Computed values

| Formula | Space group | Theory | Result |
|---|---|---|---|
| Ca(HF)(AsF6)2 | P21/c | r2SCAN+SOC | valence spin splitting 0.00 meV; valence spin splitting coefficient α 0.00 eV Å; conduction spin splitting 0.00 meV; conduction spin splitting coefficient α 0.00 eV Å |
| Ge3(PO4)F3 | R3 | r2SCAN+SOC | valence spin splitting 4 meV; conduction spin splitting 0.00 meV; conduction spin splitting coefficient α 0.10 eV Å |
| CsCuTc2O8 | P-3 | r2SCAN+SOC | valence spin splitting 0.00 meV; valence spin splitting coefficient α 0.00 eV Å; conduction spin splitting 0.00 meV; conduction spin splitting coefficient α 0.00 eV Å |
| rhombohedral I₆Na₂Se | R-3 | r2SCAN+SOC | valence spin splitting 0.00 meV; valence spin splitting coefficient α 0.00 eV Å; conduction spin splitting 0.00 meV; conduction spin splitting coefficient α 0.00 eV Å |
| orthorhombic Ag₂GeSiTe₄ | Fmm2 | r2SCAN+SOC | valence spin splitting 13 meV; valence spin splitting coefficient α 0.55 eV Å; conduction spin splitting 11 meV; conduction spin splitting coefficient α 0.42 eV Å |
| F₁₂Li₃Na₃Sc₂ garnet | - | r2SCAN+SOC | valence spin splitting 0.00 meV; valence spin splitting coefficient α 0.00 eV Å; conduction spin splitting 0.00 meV; conduction spin splitting coefficient α 0.00 eV Å |
| Re2SCl8 | C2/m | r2SCAN+SOC | valence spin splitting 0.00 meV; valence spin splitting coefficient α 0.00 eV Å; conduction spin splitting 0.00 meV; conduction spin splitting coefficient α 0.00 eV Å |
| LiScSi2O6 | C2/c | r2SCAN+SOC | valence spin splitting 0.00 meV; valence spin splitting coefficient α 0.00 eV Å; conduction spin splitting 0.00 meV; conduction spin splitting coefficient α 0.00 eV Å |
| SrUSn2S6 | R3 | r2SCAN+SOC | valence spin splitting 9 meV; valence spin splitting coefficient α 0.06 eV Å; conduction spin splitting 77 meV |
| CaTaO2N | Pmc21 | r2SCAN+SOC | valence spin splitting 4 meV; conduction spin splitting 13 meV; conduction spin splitting coefficient α 0.20 eV Å |
| rhombohedral barium silver phosphide (Ba₂AgP) | R3m | r2SCAN+SOC | valence spin splitting 18 meV; conduction spin splitting 0.00 meV; conduction spin splitting coefficient α 0.14 eV Å |
| monoclinic magnesium scandium tantalum nitride (Mg₂ScTaN₄) | P2/m | r2SCAN+SOC | valence spin splitting 0.00 meV; valence spin splitting coefficient α 0.00 eV Å; conduction spin splitting 0.00 meV; conduction spin splitting coefficient α 0.00 eV Å |
| FrHBr2 | C2/c | r2SCAN+SOC | valence spin splitting 0.00 meV; valence spin splitting coefficient α 0.00 eV Å; conduction spin splitting 0.00 meV; conduction spin splitting coefficient α 0.00 eV Å |
| CsKCaI4 | I4mm | r2SCAN+SOC | valence spin splitting 8 meV; valence spin splitting coefficient α 0.09 eV Å; conduction spin splitting 0.00 meV |
| rhombohedral sodium cadmium phosphide (Na₄CdP₂) | R-3m | r2SCAN+SOC | valence spin splitting 0.00 meV; valence spin splitting coefficient α 0.00 eV Å; conduction spin splitting 0.00 meV; conduction spin splitting coefficient α 0.00 eV Å |
| SrBiF5 | C2/c | r2SCAN+SOC | valence spin splitting 0.00 meV; valence spin splitting coefficient α 0.00 eV Å; conduction spin splitting 0.00 meV; conduction spin splitting coefficient α 0.00 eV Å |
| hexagonal AgBrCsF | P6₃mc | r2SCAN+SOC | valence spin splitting 0.00 meV; valence spin splitting coefficient α 0.09 eV Å; conduction spin splitting 0.00 meV; conduction spin splitting coefficient α 0.09 eV Å |
| monoclinic Cl₄F₂PbRb₂ | C2/m | r2SCAN+SOC | valence spin splitting 0.00 meV; valence spin splitting coefficient α 0.00 eV Å; conduction spin splitting 0.00 meV; conduction spin splitting coefficient α 0.00 eV Å |
| monoclinic CsP₂S₄ScSe₃ | C2 | r2SCAN+SOC | valence spin splitting 4 meV; conduction spin splitting 4 meV; conduction spin splitting coefficient α 0.25 eV Å |
| TlCdAsCl6 | P312 | r2SCAN+SOC | valence spin splitting 0.00 meV; valence spin splitting coefficient α 0.07 eV Å; conduction spin splitting 27 meV; conduction spin splitting coefficient α 0.36 eV Å |
| tetragonal lithium lead magnesium oxide (Li₂PbMgO₄) | I-4m2 | r2SCAN+SOC | valence spin splitting 22 meV; valence spin splitting coefficient α 0.18 eV Å; conduction spin splitting 0.00 meV |
| monoclinic Cl₆H₂Si | C2/c | r2SCAN+SOC | valence spin splitting 0.00 meV; valence spin splitting coefficient α 0.00 eV Å; conduction spin splitting 0.00 meV; conduction spin splitting coefficient α 0.00 eV Å |
| trigonal H₂IK₃ | P-3m1 | r2SCAN+SOC | valence spin splitting 0.00 meV; valence spin splitting coefficient α 0.00 eV Å; conduction spin splitting 0.00 meV; conduction spin splitting coefficient α 0.00 eV Å |
| rhombohedral CuNSZr | R-3m | r2SCAN+SOC | valence spin splitting 0.00 meV; valence spin splitting coefficient α 0.00 eV Å; conduction spin splitting 0.00 meV; conduction spin splitting coefficient α 0.00 eV Å |